First-principles data

the gas-phase dissociative ionization e⁻ + C2H3 → CH2C⁺ + H + 2 e⁻, parent molecule: vinyl radical
functional: PBE0-D3(BJ)//ωB97X-D3(BJ)
remark: not checked against measurements
thermodynamic threshold energy at 0 K: 14.71 eV

thermal ALD Mo on Mo(110), pulse sequence Mo(C$_{6}$H$_{6}$)(CO)$_{3}$ → HI → H$_{2}$, doses: 10 Pa for 2 s then 100 Pa for 10 s then 100 Pa for 10 s, with 5 s purges
functional: a mean-field microkinetic model on optB88-vdW//rev-vdW-DF2 (worse than guessing on published processes)
remark: this model missed its lab check; the model has no sink for the precursor's carbon, so any that stays limits growth; no growth of Mo, with solid MoC favoured; that may be false, as this functional puts deposition too far uphill; not yet steady
net areal density of Mo atoms added per cycle at 200 °C: 0.12 atoms/nm²